First-principles data

Within HSE, Rh1 Ru1 Ta2 [Fm-3m] is found to have a density of states N(E) averaged over approximately EF ± 0.2 eV of 0.948 states/eV per atom and an average band velocity magnitude at EF of 4.273 10⁵ m/s. Within HSE12, RbNa2Sc3S6 [Cm] (on the lattice of RbNa2Sc3Se6) (remark: doubtful: a control may not isolate what it is meant to, or may not be quite as described) is found to have a lowest Γ-point phonon frequency excluding acoustic modes (imaginary reported as negative) of 72.52 cm-1. Within MACE-MPA-0 (machine-learned potential), Al2 K1 Na1 Si2 [P4mm] is found to have a lowest Γ-point phonon frequency excluding acoustic modes (imaginary reported as negative) of 105.7 cm-1. Within HISS+SOC, Al7 Ni1 [C2/m] is found to have a density of states N(E) averaged over approximately EF ± 0.2 eV of 0.277 states/eV per atom. InGa3Al4Sb8 [R3m] was studied in GGA-PBEsol, where its E_f equals -0.10 eV per atom. Ca1 Nb2 Pt2 [I4/mmm] was studied in PET-OMat-S (machine-learned potential), where its volume equals 20.8 Å3/atom. Within DFT-LDA, Ba1 O4 [P2/m] (at the lattice parameters of CaO₄) (remark: without LO-TO splitting) is found to have a highest Γ-point phonon frequency of 1403 cm-1. Within PBEsol on HSE06 bands with spin–orbit coupling, Pt2 Si2 Ti1 Zr1 [P-4m2] (-1.5% (001) biaxial strain) is found to have a one-third of the trace of the hole mobility tensor at 300 K of 138.1 cm²/Vs, a μh (strain-plane average, 300 K) of 150.0 cm²/Vs and a component of the hole mobility tensor normal to the strained plane at 300 K of 114.3 cm²/Vs. Zr6InGa2N3 [C2/m] (on the lattice of Zr6AlGa2N3) was studied in HSEsol, where its calculated VBM–CBM gap equals 0.00 eV. Within MACE-MPA-0 (machine-learned potential), Co2 Mn1 Zn4 [R-3m] (at the lattice parameters of MnCo₂Al₄) (remark: doubtful: the cells may differ in a second way, such as a distortion that only some of them made, so their differences needn't come from the stated change) is found to have a lowest Γ-point phonon frequency excluding acoustic modes (imaginary reported as negative) of 74.09 cm-1. Within r²SCAN, Na1 P1 Rb2 [P6₃/mmc] is found to have a volume of 33.9 Å3/atom. Cs3 H1 O4 Se1 [P-43m] (at the lattice parameters of Cs₃SO₄H) was studied in HSE (remark: without LO-TO splitting), where its highest Γ-point phonon frequency equals 882 cm-1. Pt2 Si2 Zn1 [C2/m] was studied in AM05, where its volume equals 15.8 Å3/atom. Al7P2As4Sb [R3m] was studied in r2SCAN+D3(BJ), where its E_f equals -0.55 eV per atom. Au6 Bi3 Sb1 Sn2 [Amm2] was studied in MACE-MPA-0 (machine-learned potential), where its volume equals 25.3 Å3/atom. ZrNbWPd [Immm] (+2% uniaxial strain along [010]) was studied in optB88-vdW, where its density of states N(E) averaged over approximately EF ± 0.2 eV equals 0.833 states/eV per atom. As1 In6 P1 S4 [C2/m] was studied in HSE, where its calculated VBM–CBM gap equals 0.00 eV. Within GGA-PBEsol, Ir1 Rh1 Sn1 Ti1 [I-4m2] is found to have an E_f of -0.69 eV per atom. Within SCAN+rVV10, antiperovskite Sc₃AlC is found to have a volume of 18.2 Å3/atom. Within optB88-vdW, Cl2 Lu1 S2 Sc1 [Pmm2] is found to have an ω_max(Γ) of the simulation cell of 355.0 cm-1. Co3 Ga1 Mg2 [R-3m] (-1% (0001) biaxial strain) was studied in PBEsol+DMFT, where its largest long-lived d-shell local moment in the paramagnetic state equals 0.692 μ_B, its maximum equal-time d-shell moment equals 1.497 μ_B and its effective mass enhancement equals 2.391. Within rVV10, SnFBr [C2/m] (at 6 GPa) is found to have a lattice parameter a of 5.721 Å, a unit-cell parameter b of 5.721 Å, a lattice parameter c of 7.325 Å, a mass density of 6.028 g/cc and a relative change in volume ΔV/V0 of -11.80 %. Within PET-OMAD-S (machine-learned potential), As1 Mg1 P1 Si1 [I2₁2₁2₁] is found to have a volume of 22.0 Å3/atom. CoPdSn2 [P-3m1] was studied in HSE, where its density of states N(E) averaged over approximately EF ± 0.2 eV equals 0.399 states/eV per atom and its average band velocity magnitude at EF equals 9.020 10⁵ m/s.